Calculated properties

compound  space group  case  method  remark  result
ordered CdTe0.8Se0.2  #82  neutral Cd vacancy (V_Cd)  r2SCAN+rVV10  -  change of the net moment by a vacancy 0.00 μB
Cu3VS4  I-42m  (001) surface  RPBE  -  adsorption energy of H by RPBE 0.77 eV
Ag2HgGeSeS3  #7  -  r²SCAN  -  density 5.76 g/cm³; energy above competing phases 9 meV/atom; cohesive energy 2.97 eV/atom
keutschite (AgCu2AsS4)  -  O in an interstitial position (O_i)  r2SCAN, against HSE06's band edges  -  defect's acceptor level, above the valence-band top 1.10 eV; defect's deepest level, from the nearer band edge 0.38 eV
Zr3Cu4Si4  Immm  (121) surface  RPBE  -  adsorption energy of H by RPBE -0.323 eV
Na2PdS2  Cmc21  -  r²SCAN  -  density 3.63 g/cm³; energy above competing phases -25 meV/atom; cohesive energy 3.43 eV/atom
CuCdAlTe3  #8  -  r²SCAN  -  net moment 0.00 μB per atom
LaRhCu  Imma  -  r²SCAN  -  bulk modulus 110 GPa
(001) RaNi2Zn surface  #51  without spin polarization  r²SCAN  -  work function 2.03 eV
BaRhBi  #12  -  r²SCAN  -  energy of formation -0.70 eV per atom
Sc2BC2  #139  -  optB86b-vdW  -  density 3.54 g/cm³; energy above competing phases -13 meV/atom; states at Fermi level 0.37 per eV per atom
Zn2VN3  Cmc21  -  r2SCAN+rVV10  -  density 5.45 g/cm³; energy above competing phases -113 meV/atom; cohesive energy 4.42 eV/atom
LiNi3O4  #221  -  r2SCAN+U  the magnetic order is undecided  net moment 0.21 μB per atom
monoclinic ZnSiO3 pyroxene  -  -  r²SCAN  -  binding energy of a hydrogen-like donor 123.1 meV; orbital radius of a hydrogen-like donor 7.4 Å; static permittivity that screens a point charge 8.1
HfZr2Rh3  #63  -  r2SCAN+rVV10  -  energy of formation -0.86 eV per atom
(114) Fe3Ni4Ga surface  #139  -  r²SCAN  -  work function 4.88 eV
Ba3SrNb2O9  #176  -  HSE  -  computed least direct gap 5.19 eV; computed band gap with spin-orbit coupling 5.17 eV
(010) wolframite-type MgMoO4 surface  #13  -  r2SCAN+U  -  adsorption energy of H2O on a metal or metalloid ion -0.89 eV; adsorption energy of CO on a metal or metalloid ion -0.31 eV; adsorption energy of CO on a metal or metalloid ion less that of H2O 0.58 eV
(001) SmCo4Sn6 surface  #121  -  r²SCAN  -  adsorption energy of whole H2O in r2SCAN -0.78 eV
TlPrTe2  #166  -  r2SCAN+rVV10  -  volume 36.5 Å³ per atom
LaFeRhSi2  #129  without spin polarization  r²SCAN  -  volume 17.0 Å³ per atom
Cs2BiSb2  #69  -  r2SCANh  -  volume 50.5 Å³ per atom
LiGdP4O12  #15  -  HSE  -  computed band gap 8.08 eV
Rb2W(O2)4  #14  -  r2SCAN+rVV10  -  bulk modulus 29 GPa